With LAK on r2SCAN geometries, we obtain for an In atom (bonded to 6 O; 3.59 Å from the defect) at interstitial H (charge -1; as H on metal; nearest metals Zn at 1.7 Å, In at 1.9 Å, Zn at 2.4 Å, In at 3.1 Å and Ga at 3.5 Å) in glassy InGaZnO₄ (remark: such values missed their lab check, which had only other elements; a learned potential made the glass; usually not the lowest form at this charge) a quadrupole coupling C_Q of ¹¹⁵In of -141 MHz.